With GGA-PBE, we obtain for SrTiPt2Ga2 in Imm2, #44 an electronic density of states near the Fermi level (within about 0.2 eV) of 0.693 states/eV per atom.
With LDA, we obtain for CaNiGeH in P4/nmm (-1% biaxial strain in the (100) plane) an electronic density of states near the Fermi level (within about 0.2 eV) of 0.360 states/eV per atom.
Calculations on ordered Sn0.375Ge0.375Si0.25 in P3m1, #156 with LDA yield an electronic density of states near the Fermi level (within about 0.2 eV) of 0.050 states/eV per atom.
Calculations on Ce3Al in P63/mmc with GGA-PBEsol yield an electronic density of states near the Fermi level (within about 0.2 eV) of 3.447 states/eV per atom, a spin polarization P close to the Fermi level of 27.95 % and a largest on-site spin moment of 0.354 Bohr magnetons.
Calculations on Ta2TiVC4 in C2/m, #12 (uniaxial ε_[010] = +2%, ε⊥ = 0) with GGA-PBE yield an electronic density of states near the Fermi level (within about 0.2 eV) of 0.418 states/eV per atom.
Calculations on Ag3Sb in Pmm2 (+1% biaxial strain in the (001) plane) with GGA-PBEsol yield an electronic density of states near the Fermi level (within about 0.2 eV) of 0.275 states/eV per atom and a ⟨σ∥⟩ (tension positive) of 1.110 GPa.
With AM05, we obtain for ordered Sn0.5Ge0.5 in P3m1, #156 (+2.4% biaxial strain parallel to (0001), zero out-of-plane strain) an electronic density of states near the Fermi level (within about 0.2 eV) of 0.085 states/eV per atom.
Calculations on Au2Cu in P-3m1, #164 (+1.5% biaxial strain parallel to (0001), zero out-of-plane strain) with AM05 yield an electronic density of states near the Fermi level (within about 0.2 eV) of 0.288 states/eV per atom, a mean magnitude of the group velocity on the Fermi surface of 11.28 10⁵ m/s, a strain-induced change in total energy of 7.301 meV per atom and a ⟨σ∥⟩ (tension positive) of 4.905 GPa.